Computed values

When the removal of one surface atom as NH3(g) on a-Si2N2O surface with 1.7 NH2, 3.4 OH and 3.4 NH per nm², after 3.4 HF per nm² have adsorbed (1.18 nm² surface cell) is calculated with RPBE//r2SCAN+rVV10 (remark: not checked against measurements; a rebuilt layer, which a real surface needn't reach; an upper bound; one patch of a glass that a learned potential made; the starting surface has a lower form), the removal energy (at the easiest site found, with any ligands taken from the surface) is 0.34 eV.
When a 6-layer MoS2 film with stacking AbA BcB AbA CaC AbA BcB, lettered from the bottom (sites labeled bottom to top, uppercase for anions and lowercase for cations) is calculated with optB86b-vdW (remark: not checked against measurements), the valence band maximum relative to the vacuum above is -5.540 eV and the conduction band minimum relative to the vacuum above is -4.595 eV.
When the reaction MoOI3* → MoOI2* + I* on Si-terminated Mo5Si3(110) is calculated with rev-vdW-DF2 (remark: the barrier may be too low, as DFT didn't follow the whole path), the Mo-I distance in the transition state (breaking bond) is 3.73 Å, the magnitude of the transition state's imaginary frequency (rigid slab) is 11 cm-1, the net Bader charge on the adsorbate in the transition state is -1.32 e and the zero-point correction to the forward barrier is -0.01 eV.
When the substitutional Al-Cl pair (both on Mo sites) in molybdenum (Mo) (Im-3m) (108 atoms in the defect-free supercell) is calculated with RPBE on rescaled r2SCAN geometries (remark: not checked against measurements; may not be converged with the k-mesh; only an order of magnitude, with no vibrational entropy), the log10 of the equilibrium pairing constant (the pairs' concentration over the product of the lone atoms', all per host atom, in dilute solution at 100 °C) is 0.8 and the log10 of the equilibrium pairing constant (the pairs' concentration over the product of the lone atoms', all per host atom, in dilute solution at 400 °C) is 0.7.
We ran optB88-vdW//rev-vdW-DF2 on H abstraction from NH3* to give NH2* and H* on Ru(10-15) bearing 1.8 PhEt per nm² (1.69 nm² cell, PhEt: ethylbenzene) (remark: not checked against measurements) and found that its reaction energy (each species adsorbed separately) is -0.76 eV.
We ran optB88-vdW on rev-vdW-DF2 geometries on an ordered monolayer of the thiol C11H25NS (R-SH → RS* + H*, R = 11-aminoundecyl, H* on a surface anion) on bare w-ZnO(10-10) (remark: this kind of calculation missed its lab check) and found that its packing density with the lowest energy per molecule (out of 2.98, 3.98 and 4.47) is 2.98 molecules/nm².
When an O vacancy in a stack of amorphous SiO2 between TaN(001) electrodes with 4.0 more O per nm² (5.8 Å from the electrode's outer plane at interface 2, in the amorphous SiO2, at a site bonded to 2 Si, 8.0×10¹³ per cm²) is calculated with HSE06 (remark: one site in one model; not checked against measurements), the formation energy at the electrode's Fermi level (against O2 molecules) is 4.87 eV, the scavenging energy to move this site's O into the electrode (negative if favourable) (between the electrode's inner atoms) is 4.17 eV, the scavenging energy to move this site's O into the electrode (negative if favourable) (in a vacancy of N that the electrode already has) is 3.84 eV and the energy to move this site's O to the nearer interface (negative if favourable) is 1.56 eV.
When an H atom (neighbours In at 1.93 Å (which has 5 O), In at 2.05 Å (4 O); nearest O at 2.56 and 2.58 Å) at an O vacancy with one H 2.2 Å away (charge 0; as H on metal; the missing O was bonded to 2 In and 1 Ga; the metals nearest to the vacant site are Ga at 1.7 Å, In at 2.0 Å, In at 2.4 Å, Ga at 3.4 Å and Zn at 3.5 Å) in non-crystalline In–Ga–Zn oxide with [In]:[Ga]:[Zn] = 3:1:2 is calculated with r²SCAN (remark: not checked against measurements; a learned potential made the glass; this form is never the stable one in HSE06), the isotropic ¹H hyperfine coupling is 125 MHz, the principal ¹H hyperfine value (smallest in size) is 120 MHz, the principal ¹H hyperfine value (middle in size) is 121 MHz and the principal ¹H hyperfine value (largest in size) is 132 MHz.
We ran PBEsol on Zn:Hf0.5Zr0.5O2 in the antipolar Pbca phase, 3.12 cation% Zn, with compensating V_O on 1.56% of O sites (coherent with the (001) plane of the polar phase at 0% biaxial strain, in its own most stable orientation, one SQS supercell (Zr16Hf15ZnO63)) (remark: not checked against measurements) and found that its shortest edge of the pseudocubic cell is 5.033 Å, its middle edge of the pseudocubic cell is 5.057 Å and its longest edge of the pseudocubic cell is 5.236 Å.
When the reaction Ir(CH2CHCHCH2)(Cp)* + O* → Ir(CH2CHCCH2)(Cp)* + OH* on Ir(211) precovered with 7.7 O per nm² (1.82 nm² cell) is calculated with harmonic transition-state theory on rev-vdW-DF2 (remark: this method missed its lab check on clean surfaces' barriers; may be too fast, as any rise to the separated fragments isn't counted), the log10 of the forward rate constant in s⁻¹ (200 °C, per site at unit coverages) is 2.2, the log10 of the forward rate constant in s⁻¹ (300 °C, per site at unit coverages) is 4.2 and the log10 of the forward rate constant in s⁻¹ (400 °C, per site at unit coverages) is 5.6.
We ran harmonic transition-state theory on rev-vdW-DF2 on the surface reaction of adsorbed AlH(CH3)2I with adsorbed Cu, giving adsorbed Al(CH3)2I and CuH, on the mixed Al/Cu-terminated (101) face of θ-CuAl2 (remark: this method missed its lab check on barriers; an adsorbate has partly split; further bonds break past the saddle) and found that its log10 of the backward rate constant in s⁻¹ (300 °C, per site at unit coverages) is 11.2.
We ran r2SCAN+rVV10 on the band of the O-H stretch of OH bonded to Si (one mode per cell) at the reacting site after the step O-HfI3* + NH3 → O-HfI2(NH2)* + HI (earlier: HfI4 binds at O-H and loses I as HI) on α-cristobalite SiO2(101) with 4.9 single silanols per nm² (1.6 nm² cell) (remark: such values missed their lab check in r2SCAN+rVV10; the product may have lower forms) and found that its harmonic wavenumber is 3826 cm-1, its anharmonic wavenumber (Morse estimate) is 3640 cm-1 and its harmonic wavenumber with D in place of H is 2786 cm-1.
We ran rev-vdW-DF2//r2SCAN+rVV10 on the etch step CF3I(g) → CF3 (on 2 Mg and 1 O) + I (on 2 Mg), with the surface's Mg-O parted (CF3I breaking its C-I bond) on bare MgO(100) slab (1.41 nm² surface cell) (remark: not checked against measurements) and found that its adsorption energy before reaction (negative if bound) is -0.33 eV and its reaction energy (from the separated reactants to the product) is -1.27 eV.
When a single Zn adatom on Au(100) is calculated with transition-state theory on PBEsol with r2SCAN+rVV10's prefactor (remark: the same calculation in r2SCAN+rVV10 missed its lab check on barriers), the rate per path of hopping in the easiest direction (25 °C) is 23 s⁻¹, the rate per path of hopping in the easiest direction (100 °C) is 4500 s⁻¹, the rate per path of hopping in the easiest direction (250 °C) is 1.8e+06 s⁻¹ and the rate per path of hopping in the easiest direction (400 °C) is 5.1e+07 s⁻¹.
When Be on La's site in rhombohedral LaAlO3 (R-3c) (with the pure elements as reservoirs) is calculated with rev-vdW-DF2 with HSE06 band edges (remark: not checked against measurements), the formation energy with Fermi level in mid gap is 5.15 eV and the most stable charge with Fermi level in mid gap is -1 e.
When interstitial Cu near the interface of amorphous SiO2 on amorphous InGaZnO4 (0.2 Å into the amorphous InGaZnO4 from interface 2, bonded to 4 O at charge +3, bonded to 2 O at charge +1) is calculated with TASK (remark: one site in one model; shallow levels aren't counted), the stable charge with the Fermi level at the VBM of amorphous InGaZnO4 is 2 e and the stable charge with the Fermi level at the CBM of amorphous InGaZnO4 is 1 e.